Calculations on a Ga atom (neighbours O at 1.82, 1.87 and 1.92 Å; H at 1.54 Å; nearest metal Zn at 2.96 Å; 1.54 Å from the defect) at an O vacancy holding one H (charge -1; as H on metal; the missing O was bonded to 2 Ga and 1 Zn; nearest metals Zn at 1.7 Å, Ga at 1.7 Å, Ga at 2.1 Å, Zn at 3.4 Å and Ga at 3.5 Å) in amorphous Ga-Zn oxide (Ga:Zn = 1:1) with r²SCAN (remark: such values missed their lab check; a learned potential made the glass; metals trap two of the electrons) yield a quadrupole coupling C_Q of ⁷¹Ga of -30.2 MHz and a field-gradient asymmetry η of 0.28. Calculations on a Ga atom (bonded to 4 O; 3.46 Å from the defect) at an O vacancy holding one H (charge -1; as H on metal; the missing O was bonded to 2 In and 2 Ga; nearest metals Ga at 1.8 Å, In at 2.3 Å, In at 2.6 Å, Ga at 3.4 Å and Ga at 3.5 Å) in amorphous In-Ga oxide (In:Ga = 3:1) with HSE06 on r2SCAN geometries (remark: such values missed their lab check; a learned potential made the glass; the structure isn't a minimum in HSE06; it may ionize in a larger cell; metals trap two of the electrons, and in HSE06 such forms are almost never as stable as charge +1; includes a lasting rearrangement of the glass) yield a quadrupole coupling C_Q of ⁷¹Ga of -12.9 MHz. With LAK on r2SCAN geometries, we obtain for a Ga atom (bonded to 4 O; 3.45 Å from the defect) at an O vacancy holding one H (charge +1; as H on metal; the missing O was bonded to 1 In, 1 Ga and 1 Zn; nearest metals In at 1.7 Å, Zn at 2.1 Å, Ga at 2.4 Å, In at 3.2 Å and In at 3.4 Å) in amorphous In-Ga-Zn-O (In:Ga:Zn = 2:3:1) (remark: such values missed their lab check; a learned potential made the glass; includes a lasting rearrangement of the glass) a quadrupole coupling C_Q of ⁷¹Ga of -14.1 MHz. Calculations on a Ga atom (neighbours O at 1.91, 1.91, 1.96 and 2.01 Å; H at 1.57 Å; nearest metal Ga at 2.77 Å; 1.57 Å from the defect) at an O vacancy with one H 2.1 Å away (charge -1; as H on metal; the missing O was bonded to 3 Ga; the metals nearest to the vacant site are Ga at 1.4 Å, Ga at 1.6 Å, Ga at 2.2 Å, Ga at 3.2 Å and Ga at 3.6 Å) in Ga<sub>2</sub>O<sub>3</sub> (amorphous) with HSE06 on r2SCAN geometries (remark: such values missed their lab check; a learned potential made the glass; metals trap two of the electrons) yield a quadrupole coupling C_Q of ⁷¹Ga of -21.7 MHz and a field-gradient asymmetry η of 0.60. Calculations on a Ga atom (neighbours O at 1.80, 1.80 and 1.83 Å; H at 1.69 Å; nearest metal Ga at 3.04 Å; 1.69 Å from the defect) at an O vacancy holding two H (charge +2; as one H on metal and a hydroxyl; the missing O was bonded to 2 Ga and 1 Zn; nearest metals Ga at 1.8 Å, Ga at 1.9 Å, Zn at 2.6 Å, Zn at 3.2 Å and Ga at 3.4 Å) in amorphous In-Ga-Zn-O (In:Ga:Zn = 1:3:6) with r²SCAN (remark: such values missed their lab check; a learned potential made the glass) yield a quadrupole coupling C_Q of ⁷¹Ga of 16.8 MHz and a field-gradient asymmetry η of 0.32. With LAK on r2SCAN geometries, we obtain for a Ga atom (bonded to 5 O; 3.25 Å from the defect) at an O vacancy (charge +2; the missing O was bonded to 3 Ga; nearest metals Ga at 1.6 Å, Ga at 2.2 Å, Ga at 2.6 Å, Ga at 3.3 Å and Ga at 3.4 Å) in Ga-Zn-O in the amorphous phase (Ga:Zn at. ratio 5:1) (remark: such values missed their lab check; a learned potential made the glass; includes a lasting rearrangement of the glass) a quadrupole coupling C_Q of ⁷¹Ga of -26.8 MHz. With r²SCAN, we obtain for a Ga atom (bonded to 4 O; to 5 O without the defect; 2.28 Å from the defect) at an O vacancy holding two H (charge +2; as one H on metal and a hydroxyl; the missing O was bonded to 2 Ga and 2 Zn; nearest metals Zn at 1.5 Å, Ga at 1.9 Å, Zn at 2.2 Å, Ga at 2.3 Å and Ga at 3.3 Å) in amorphous In-Ga-Zn-O (In:Ga:Zn = 1:3:2) (remark: such values missed their lab check; a learned potential made the glass) a quadrupole coupling C_Q of ⁷¹Ga of 22.3 MHz and a field-gradient asymmetry η of 0.72. Calculations on a Ga atom (bonded to 4 O; 3.29 Å from the defect) at interstitial H (charge +1; as a hydroxyl; nearest metals Zn at 2.3 Å, Ga at 2.4 Å, Zn at 2.5 Å, Ga at 2.6 Å and Zn at 3.1 Å) in amorphous In-Ga-Zn-O (In:Ga:Zn = 1:1:4) with HSE06 on r2SCAN geometries (remark: such values missed their lab check; a learned potential made the glass; includes a lasting rearrangement of the glass) yield a quadrupole coupling C_Q of ⁷¹Ga of 12.0 MHz. With LAK on r2SCAN geometries, we obtain for a Ga atom (with a share of the trapped electrons; neighbours O at 1.86, 1.88 and 1.96 Å; nearest metal Ga at 2.46 Å; 1.48 Å from the defect) at an O vacancy (charge 0; the missing O was bonded to 3 Ga; nearest metals Ga at 1.5 Å, Ga at 1.9 Å, Ga at 2.2 Å, Ga at 3.1 Å and Zn at 3.4 Å) in Ga-Zn-O in the amorphous phase (Ga:Zn at. ratio 2:1) (remark: such values missed their lab check; a learned potential made the glass; includes a lasting rearrangement of the glass) a quadrupole coupling C_Q of ⁷¹Ga of -32.3 MHz and a field-gradient asymmetry η of 0.22. With HSE06 on r2SCAN geometries, we obtain for a Ga atom (bonded to 4 O at 1.79 to 1.91 Å) (the lower in coupling of 2 such) in amorphous In-Ga oxide (In:Ga = 1:5) (defect-free, quenched sample 4) (remark: such values missed their lab check; a learned potential made the glass) a quadrupole coupling C_Q of ⁷¹Ga of 20.8 MHz. Calculations on a Ga atom (bonded to 5 O; 3.00 Å from the defect) at interstitial H (charge -1; as H on metal; nearest metals Ga at 1.8 Å, In at 2.0 Å, In at 2.1 Å, Ga at 3.0 Å and Ga at 3.6 Å) in amorphous In-Ga oxide (In:Ga = 1:2) with r²SCAN (remark: such values missed their lab check; a learned potential made the glass; usually not the lowest form at this charge) yield a quadrupole coupling C_Q of ⁷¹Ga of -9.9 MHz and a field-gradient asymmetry η of 0.24. With r²SCAN, we obtain for a Ga atom (bonded to 4 O; 3.48 Å from the defect) at an O vacancy holding one H (charge +1; as H on metal; the missing O was bonded to 3 Ga; nearest metals Ga at 1.7 Å, Ga at 1.9 Å, Ga at 2.4 Å, Ga at 3.6 Å and Ga at 3.8 Å) in amorphous In-Ga-Zn-O (In:Ga:Zn = 1:4:1) (remark: such values missed their lab check; a learned potential made the glass) a quadrupole coupling C_Q of ⁷¹Ga of -16.5 MHz and a field-gradient asymmetry η of 0.35. With LAK on r2SCAN geometries, we obtain for a Ga atom (bonded to 5 O; 2.60 Å from the defect) at an O vacancy holding two H (charge +2; as one H on metal and a hydroxyl; the missing O was bonded to 3 Ga; nearest metals Ga at 1.9 Å, Ga at 2.0 Å, Ga at 2.4 Å, In at 3.3 Å and Ga at 3.3 Å) in amorphous In-Ga oxide (In:Ga = 1:1) (remark: such values missed their lab check; a learned potential made the glass) a quadrupole coupling C_Q of ⁷¹Ga of 17.9 MHz. Calculations on a Ga atom (bonded to 4 O; 3.85 Å from the defect) at an O vacancy holding one H (charge +1; as H on metal; the missing O was bonded to 1 Ga and 3 Zn; nearest metals Ga at 1.8 Å, Zn at 2.1 Å, Zn at 2.6 Å, Zn at 2.8 Å and Ga at 3.2 Å) in Ga-Zn-O in the amorphous phase (Ga:Zn at. ratio 1:5) with LAK on r2SCAN geometries (remark: such values missed their lab check; a learned potential made the glass) yield a quadrupole coupling C_Q of ⁷¹Ga of 33.9 MHz. With HSE06 on r2SCAN geometries, we obtain for a Ga atom (bonded to 4 O at 1.83 to 1.91 Å) (the lower in coupling of 2 such) in amorphous In-Ga-Zn-O (In:Ga:Zn = 1:1:2) (melt-quench model no. 8, without defects) (remark: such values missed their lab check; a learned potential made the glass) a quadrupole coupling C_Q of ⁷¹Ga of -10.7 MHz. Calculations on a Ga atom (bonded to 4 O; 3.14 Å from the defect) at an O vacancy with one H 2.2 Å away (charge -1; as H on metal; the missing O was bonded to 2 In and 1 Ga; the metals nearest to the vacant site are In at 1.4 Å, In at 1.9 Å, Ga at 2.9 Å, Zn at 3.0 Å and Ga at 3.1 Å) in low-density a-InGaZnO<sub>4</sub> (ρ = 5.53 g/cm³) with LAK on r2SCAN geometries (remark: such values missed their lab check; a learned potential made the glass; it may ionize in a larger cell; metals trap two of the electrons, and in HSE06 such forms are almost never as stable as charge +1) yield a quadrupole coupling C_Q of ⁷¹Ga of -19.0 MHz.